a-Ta2O5/O-MoO2(acac)* with 4.7 OH nm⁻², formed via O-H* + MoO2(acac)2 → O-MoO2(acac)* + Hacac, H2 adsorbed, 1.27 nm² cell; transition-state theory on rev-vdW-DF2//r²SCAN+rVV10 (remark: not checked against measurements; one patch of a glass that a learned potential made; the precursor's own reaction is doubtful; the reference surface relaxed to a lower form; the slab has a lower form); log10(k_des/s⁻¹) for molecular desorption at 450 °C: 13.1
OH-terminated amorphous SiO2 (4.1 OH nm⁻²), H2O adsorbed on a full inhibitor layer of butyl(dimethylamino)dimethylsilane (bound by SiMe2(nBu)(NMe2) + H* → SiC6H15* + C2H7N; 2.1 per nm²), 1.45 nm² cell; transition-state theory on rev-vdW-DF2//r²SCAN+rVV10 (remark: r2SCAN+rVV10 missed its lab check on layers' densities and losses; one patch of a glass that a learned potential made; the slab has a lower form); log10(k_des/s⁻¹) for molecular desorption at 150 °C: 12.8
TiN(111) with a full monolayer of O at the next-layer N lattice sites and 1/3 ML H bonded to O, bis(ethylcyclopentadienyl)ruthenium adsorbed on a full inhibitor layer of 3-hexyne (bound by hexyne + H* → C6H11*; 3.1 per nm²), 1.62 nm² cell; transition-state theory on optB88-vdW//r²SCAN+rVV10 (remark: not checked against measurements; with estimated vibrations); log10(k_des/s⁻¹) for molecular desorption at 150 °C: 9.8; log10(k_des/s⁻¹) for molecular desorption at 250 °C: 11.4; log10(k_des/s⁻¹) for molecular desorption at 350 °C: 12.5
clean (0001) surface of ruthenium, HfCl4 adsorbed on a full inhibitor layer of butylsilane (bound by SiH3(nBu) → SiC4H10* + H2; 6.3 per nm²), less one molecule per cell,, 1.57 nm² cell; transition-state theory on optB88-vdW//r²SCAN+rVV10 (remark: not checked against measurements; the reference layer relaxed to a lower form; with estimated vibrations); log10(k_des/s⁻¹) for molecular desorption at 150 °C: 11.5; log10(k_des/s⁻¹) for molecular desorption at 250 °C: 12.5; log10(k_des/s⁻¹) for molecular desorption at 350 °C: 13.1